Crystal; Symmetry; Case; Method; Remark; Result
Mg2SSe; C2/m; Br substituting for S, under -2.4% of biaxial strain in the (11-20) plane ({110} on the underlying cubic axes), 1 in 9; r²SCAN; -; "calculated widest DOS gap near the Fermi level EF 2.390 eV; calculated occupied-unoccupied gap 0.000 eV"
OsRu₃B₈; Amm2; Fe_Ru center (site 2 of 2), 1 of 9 replaced; LDA; -; mean density of states in a window of roughly ±0.4 eV centred on EF 0.245 states/eV per atom
Zr₂TiSe₆; C2/m; -; LDA; -; mean density of states in a window of roughly ±0.2 eV centred on EF 0.169 states/eV per atom
ordered In₀.₅Ga₀.₅Se; -; neutral V_Se center (next to 3 In) in a sheet, supercell of 36 atoms at an in-plane biaxial strain of +2%; PBE+D3; doubtful; electron affinity 4.5 eV
ordered BiSbSe₁.₅Te₁.₅; Cm; sheet, thickness of 2 layers; LDA; doubtful; E_vac − E_VBM 5.4 eV
eta-AuSn₄; Ccce; (001) surface, d_slab = 9.7 Å; MACE-MPA-0 (machine-learned potential); -; surface energy 0.4 J/m^2
ordered Sn₀.₂₅Ge₀.₂₅Si₀.₅O₂; C2; -; rigid-ion Morse (force field); -; "polycrystalline shear modulus in the Voigt-Reuss-Hill approximation 22.32 GPa; E_VRH 26.85 GPa; highest Gamma-point phonon wavenumber of the calculated cell 1068 cm⁻¹"
ordered NiGe₀.₅Si₀.₅; Pmm2; (110) surface, d_slab = 9.0 Å; PBEsol; -; mean density of states in a window of roughly ±0.2 eV centred on EF 0.289 states/eV per atom